Calculated properties

Sn substituting for one Si atom at a depth of 0.5 Å in Si-terminated tetragonal WSi2(112) was studied in rev-vdW-DF2 (remark: this method missed its lab check on pure metals), where its substitutional defect formation energy with chemical potentials from solid α-Sn and solid Si equals 0.17 eV and its seg. energy (ref. like site at depth 4.4 Å, negative favors this site) equals -1.83 eV.
W in place of one Si atom 1.5 Å below the Si-terminated IrSi(011) surface (axes b < a < c) was studied in RPBE on rescaled rev-vdW-DF2 geometries (remark: the same calculation in rev-vdW-DF2 missed its lab check on pure metals; a whole plane shifted sideways, so it may depend on the slab's size), where its substitutional energy of W at the Si site (μ_W and μ_Si from the pure solids) equals 2.04 eV.
Within BEEF-vdW on rescaled rev-vdW-DF2 geometries, Zn substituting for one Ni atom at a depth of 0.5 Å in Ni/Si-terminated NiSi(111) (axes b < a < c) (remark: the same calculation in rev-vdW-DF2 missed its lab check on pure metals) is found to have a substitution energy of Zn for Ni relative to solid Zn and ferromagnetic bulk Ni of 0.64 eV and a seg. energy (ref. like site at depth 4.0 Å, negative favors this site) of -1.37 eV.
Cl in place of one Mo atom 2.3 Å below the stepped Mo(321) surface was studied in RPBE on rescaled rev-vdW-DF2 geometries (remark: the same calculation in rev-vdW-DF2 missed its lab check on pure metals), where its E_sub (Cl from HCl(g) − ½H2(g), Mo to Mo(s)) equals 4.44 eV and its seg. energy (ref. like site at depth 4.0 Å, negative favors this site) equals 0.08 eV.
Ta substituting for one Al atom at a depth of 4.1 Å in Al/Co-terminated CoAl(110) was studied in RPBE on rescaled rev-vdW-DF2 geometries (remark: the same calculation in rev-vdW-DF2 missed its lab check on pure metals), where its substitutional energy of Ta at the Al site (μ_Ta and μ_Al from the pure solids) equals 0.62 eV.
Sb substituting for one Co atom at a depth of 0.7 Å in Si-terminated CoSi2(111) (Sb relaxes off the site) was studied in BEEF-vdW on rescaled rev-vdW-DF2 geometries (remark: the same calculation in rev-vdW-DF2 missed its lab check on pure metals; the thin clean slab is slightly more stable with its upper planes slid), where its substitution energy ΔE_sub (Sb source: SbH3 gas minus 3/2 H2, Co sink: bulk ferromagnetic Co) equals -0.36 eV.
Within BEEF-vdW on rescaled rev-vdW-DF2 geometries, Ru/Si-terminated RuSi(110) (CsCl structure) with one Si atom at a depth of 4.2 Å replaced by Hf (remark: the same calculation in rev-vdW-DF2 missed its lab check on pure metals) is found to have a substitutional energy of Hf at the Si site (μ_Hf and μ_Si from the pure solids) of -0.35 eV.
one B atom filling a single Si vacancy 4.4 Å beneath the Co/Si-terminated (100) facet of CoSi was studied in r2SCAN+rVV10 on rescaled rev-vdW-DF2 geometries (remark: the same calculation in rev-vdW-DF2 missed its lab check on pure metals; the slab may have a lower magnetic state; the clean slab may be magnetic), where its substitution energy of B for Si (B referenced to gas-phase BH3 minus 3/2 H2, Si to solid Si) equals 0.56 eV.
Within r2SCAN, Si on Ru's site in amorphous Ru70Ta30 (mean over sites) (remark: not checked against measurements; a learned potential made the glass) is found to have a substitutional energy with respect to bulk silicon and bulk ruthenium of -1.23 eV.
Within rev-vdW-DF2, substitutional Ga on the Rh site 0.5 Å below the Si-terminated (011) surface of MnP-type RhSi (axes b < a < c, Ga relaxes off the site) (remark: this method missed its lab check on pure metals) is found to have a substitution energy of Ga for Rh (Ga referenced to gas-phase GaH3 minus 3/2 H2, Rh to solid Rh) of -0.21 eV.
substitutional As at the Mo site 1.1 Å below the Si-terminated (112) surface of tetragonal MoSi2 (As relaxes off the site) was studied in rev-vdW-DF2 (remark: this method missed its lab check on pure metals; metastable, as the impurity lies lower away from the site), where its substitution energy of As for Mo (As referenced to gas-phase AsH3 minus 3/2 H2, Mo to solid Mo) equals 1.47 eV and its seg. energy (ref. like site at depth 5.0 Å, negative favors this site) equals -2.40 eV.
Within rev-vdW-DF2, Ag_W in W(100) (site depth 4.6 Å) (remark: this method missed its lab check on pure metals) is found to have a substitutional energy of Ag at the W site (μ_Ag and μ_W from the pure solids) of 2.53 eV.
Within rev-vdW-DF2, Pt substituting for one Nb atom at a depth of 3.3 Å in Si-terminated NbSi2(10-12) (remark: this method missed its lab check on pure metals) is found to have a substitutional energy of Pt at the Nb site (μ_Pt and μ_Nb from the pure solids) of 1.10 eV and a seg. energy (ref. like site at depth 4.1 Å, negative favors this site) of -0.38 eV.
Pt substituting for one Al atom at a depth of 4.2 Å in Al/Ni-terminated NiAl(110) was studied in r2SCAN+rVV10 on rescaled rev-vdW-DF2 geometries (remark: the same calculation in rev-vdW-DF2 missed its lab check on pure metals), where its substitutional energy of Pt at the Al site (μ_Pt and μ_Al from the pure solids) equals 0.77 eV.
Ge in place of one Al atom in the top plane of the Al/Ru-terminated RuAl(110) surface was studied in r2SCAN+rVV10 on rescaled rev-vdW-DF2 geometries (remark: the same calculation in rev-vdW-DF2 missed its lab check on pure metals; the slab may have a lower magnetic state), where its substitutional energy of Ge at the Al site (μ_Ge and μ_Al from the pure solids) equals -0.07 eV and its seg. energy (ref. like site at depth 4.2 Å, negative favors this site) equals -0.54 eV.
Within r2SCAN+rVV10 on rescaled rev-vdW-DF2 geometries, S in place of one Ru atom in the top plane of the stepped Ru(10-15) surface (remark: the same calculation in rev-vdW-DF2 missed its lab check on pure metals) is found to have a formation energy of substitutional S on the Ru site relative to H2S(g) − H2(g) and Ru(s) of -2.21 eV and a seg. energy (ref. like site at depth 3.9 Å, negative favors this site) of -4.17 eV.
Within BEEF-vdW on rescaled rev-vdW-DF2 geometries, Ge_Ir in Ir(111) (site depth 2.2 Å) (remark: the same calculation in rev-vdW-DF2 missed its lab check on pure metals) is found to have a substitutional energy of Ge at the Ir site (μ_Ge and μ_Ir from the pure solids) of 0.23 eV and a seg. energy (ref. like site at depth 4.4 Å, negative favors this site) of -0.34 eV.
Al in place of one Ti atom 4.2 Å below the Al-terminated γ-TiAl(110) surface (indices of the four-atom cell) was studied in r2SCAN+rVV10 on rescaled rev-vdW-DF2 geometries (remark: the same calculation in rev-vdW-DF2 missed its lab check on pure metals; the slab may have a lower magnetic state), where its substitutional energy of Al at the Ti site (μ_Al and μ_Ti from the pure solids) equals 0.12 eV.
Within RPBE on rescaled rev-vdW-DF2 geometries, the Al/Rh-terminated (110) face of RhAl with one bromine atom substituted at a top-layer aluminum site (Br relaxes off the site) (remark: the same calculation in rev-vdW-DF2 missed its lab check on pure metals) is found to have an E_sub (Br from HBr(g) − ½H2(g), Al to Al(s)) of 1.34 eV and a seg. energy (ref. like site at depth 4.3 Å, negative favors this site) of -5.06 eV.
O_Ta defect at a depth of 3.3 Å in N-terminated ε-TaN(10-11) (O relaxes off the site) was studied in BEEF-vdW on rescaled rev-vdW-DF2 geometries (remark: the same calculation in rev-vdW-DF2 missed its lab check on pure metals; metastable, as the impurity lies over 1 eV lower away from the site), where its formation energy of substitutional O on the Ta site relative to H2O(g) − H2(g) and Ta(s) equals 4.02 eV.
substitutional H at a top-layer Si site of the Si-terminated C54-TiSi2(111) surface (axes a < b < c, H sits at the side of the vacancy, whose formation is included) was studied in BEEF-vdW on rescaled rev-vdW-DF2 geometries (remark: the same calculation in rev-vdW-DF2 missed its lab check on pure metals; the clean surface is partly reconstructed), where its substitution energy (H taken from gaseous ½ H2, Si returned to solid Si) equals 0.19 eV and its seg. energy (ref. like site at depth 4.4 Å, negative favors this site) equals -1.91 eV.
Within RPBE on r2SCAN geometries, substitutional copper on an tantalum site in a-Ta2N (mean over sites) (remark: not checked against measurements; a learned potential made the glass) is found to have a substitutional energy with respect to bulk copper and bulk tantalum of 1.45 eV.
Si in place of one Pd atom 3.9 Å below the Pd(100) surface was studied in RPBE on rescaled rev-vdW-DF2 geometries (remark: the same calculation in rev-vdW-DF2 missed its lab check on pure metals), where its substitutional energy of Si at the Pd site (μ_Si and μ_Pd from the pure solids) equals -1.87 eV.
Ru substituting for one Ta atom at a depth of 1.2 Å in Si-terminated TaSi2(10-12) was studied in BEEF-vdW on rescaled rev-vdW-DF2 geometries (remark: the same calculation in rev-vdW-DF2 missed its lab check on pure metals), where its substitutional energy of Ru at the Ta site (μ_Ru and μ_Ta from the pure solids) equals -0.01 eV and its seg. energy (ref. like site at depth 4.2 Å, negative favors this site) equals -0.66 eV.
Within r2SCAN+rVV10 on rescaled rev-vdW-DF2 geometries, Ta substituting for one Ni atom at a depth of 3.8 Å in Si-terminated NiSi2(111) (remark: the same calculation in rev-vdW-DF2 missed its lab check on pure metals; a whole plane shifted sideways, so it may depend on the slab's size) is found to have a substitution energy of Ta for Ni relative to solid Ta and ferromagnetic bulk Ni of 3.14 eV.
Within BEEF-vdW on rescaled rev-vdW-DF2 geometries, Mo in place of one Al atom 4.0 Å below the Al-terminated Al3Ti(110) surface (remark: the same calculation in rev-vdW-DF2 missed its lab check on pure metals) is found to have a substitutional energy of Mo at the Al site (μ_Mo and μ_Al from the pure solids) of 0.78 eV.
Within r2SCAN+rVV10 on rescaled rev-vdW-DF2 geometries, Si_Rh in Rh(111) (site depth 4.3 Å) (remark: the same calculation in rev-vdW-DF2 missed its lab check on pure metals; the slab may have a lower magnetic state) is found to have a substitutional energy of Si at the Rh site (μ_Si and μ_Rh from the pure solids) of -1.24 eV.
Ge-substituted PtSi(011) (Si-terminated, one Si → Ge, site depth 1.9 Å) (axes b < a < c) was studied in rev-vdW-DF2 (remark: this method missed its lab check on pure metals), where its substitutional energy of Ge at the Si site (μ_Ge and μ_Si from the pure solids) equals 0.50 eV and its seg. energy (ref. like site at depth 5.1 Å, negative favors this site) equals 0.02 eV.
Br_Cu in Cu(110) (site depth 2.5 Å) was studied in rev-vdW-DF2 (remark: this method missed its lab check on pure metals), where its E_sub (Br from HBr(g) − ½H2(g), Cu to Cu(s)) equals 2.08 eV and its seg. energy (ref. like site at depth 3.7 Å, negative favors this site) equals -0.09 eV.
Within BEEF-vdW on rescaled rev-vdW-DF2 geometries, Sn_Co in FM Co(0001) (site depth 1.9 Å) (remark: the same calculation in rev-vdW-DF2 missed its lab check on pure metals) is found to have a substitution energy (Sn taken from solid α-Sn, Co returned to ferromagnetic solid Co) of 1.05 eV and a seg. energy (ref. like site at depth 4.0 Å, negative favors this site) of 0.20 eV.
P-substituted ScSi(010) (Sc-terminated, one Sc → P, site depth 2.6 Å) (axes c < a < b, P relaxes off the site) was studied in r2SCAN+rVV10 on rescaled rev-vdW-DF2 geometries (remark: the same calculation in rev-vdW-DF2 missed its lab check on pure metals), where its substitution energy of P for Sc (P referenced to gas-phase PH3 minus 3/2 H2, Sc to solid Sc) equals 2.82 eV and its seg. energy (ref. like site at depth 4.8 Å, negative favors this site) equals -0.16 eV.
Within BEEF-vdW on rescaled rev-vdW-DF2 geometries, Ge substituting for one Mo atom at a depth of 1.5 Å in Si-terminated Mo3Si(110) (Ge relaxes off the site) (remark: the same calculation in rev-vdW-DF2 missed its lab check on pure metals) is found to have a substitutional energy of Ge at the Mo site (μ_Ge and μ_Mo from the pure solids) of 0.76 eV and a seg. energy (ref. like site at depth 4.1 Å, negative favors this site) of -0.97 eV.